DFT results

Task: estimate the r²SCAN result for PtFe2 (#227).
Answer: formation energy -0.16 eV/atom

Task: estimate the r²SCAN result for SnNi2P (#62).
Answer: formation energy -0.40 eV/atom

Q: What does r2SCAN+rVV10 give for ZnLiCsTe2 (#119)?
A: The formation energy is -1.05 eV/atom.

Task: estimate the r²SCAN result for TiAlFeO5 (#36).
Answer: formation energy -2.77 eV/atom

Q: What does r²SCAN give for brownmillerite Sr2In2O5 (Ima2)?
A: The formation energy is -2.36 eV/atom.

Experimentally, NbN (phase not stated) has a formation enthalpy of -56.2 kcal/mol (298 K).
Q: What does r²SCAN give for WC-type NbN?
A: The formation energy is -1.33 eV/atom.

Task: estimate the r²SCAN result for Nb2Be17 (R-3m).
Answer: formation energy -0.21 eV/atom

Task: estimate the r²SCAN result for cubic quadruple perovskite Mn7CdO12.
Answer: formation energy -1.98 eV/atom

Task: estimate the r²SCAN result for Ga3Au4Ca2 (#64).
Answer: formation energy -0.61 eV/atom

Q: What does r²SCAN give for V3S (#121)?
A: The formation energy is -0.62 eV/atom.

Q: What does r²SCAN give for HgCu2GeSeS3 (#8)?
A: The formation energy is -0.35 eV/atom.

Task: estimate the r²SCAN result for Cr2Ta2C3 (#166) (no spin).
Answer: formation energy -0.28 eV/atom

Task: estimate the r²SCAN result for WMg2O5 (#63).
Answer: formation energy -2.66 eV/atom

Q: What does r²SCAN give for shandite-type Pb2Pd3S2?
A: The formation energy is -0.48 eV/atom.

Q: What does r²SCAN give for Th2RuSi3 (Imm2)?
A: The formation energy is -0.81 eV/atom.

Q: What does r2SCAN+U give for Sr3Cr2O7 (I4/mmm)?
A: The formation energy is -2.74 eV/atom.